Calculated properties

orthorhombic PtTeI [Pmmn, orthorhombic] | r2SCAN+rVV10 | formation enthalpy -0.34 eV per atom
tetragonal Ga2BiAs [P-4m2, tetragonal] | r2SCAN+rVV10 | formation enthalpy -0.15 eV per atom
CsBiOBr2 [P4/mmm] | rev-vdW-DF2 | formation enthalpy -1.21 eV per atom
monoclinic potassium fluoroselenite (KSeO2F) [P2_1/m, monoclinic] | r2SCAN+rVV10 | formation enthalpy -1.69 eV per atom
tetragonal Cu2AlBS4 [I-4, tetragonal] | DFT (r2SCAN) | formation enthalpy -0.70 eV per atom
tetragonal Li2AlBS4 [I-4, tetragonal] | DFT (r2SCAN) | formation enthalpy -1.17 eV per atom
PaNi2 [Fd-3m] | DFT (r2SCAN) | formation enthalpy -0.32 eV per atom
monoclinic RbCrSnS4 [Pm, monoclinic] | r2SCAN+rVV10 | formation enthalpy -1.01 eV per atom
trigonal Ru2Al2Si [P-3m1, trigonal] | DFT (r2SCAN) | formation enthalpy -0.53 eV per atom
KLiBe2F6 [P1] | r2SCAN+rVV10 | formation enthalpy -3.37 eV per atom
triclinic Ni4SiP7 [P1, triclinic] | DFT (r2SCAN) | formation enthalpy -0.32 eV per atom
tetragonal La2PtO2 [I4/mmm, tetragonal] | hybrid DFT (HSE06) | formation enthalpy -2.65 eV per atom